First-principles data

With DFT (r2SCAN), we obtain for Cd_Hg (site 2 of 3) in rhombohedral ordered Mg0.25Hg0.75Te (space group No. 160) (16.7% Cd) an a-axis length of 4.636 Å, a unit-cell edge length c of 45.18 Å, an average distance from the dopant site to its 4 nearest neighbors of 2.840 Å and a lattice volume change on a per-atom basis of -0.089 %.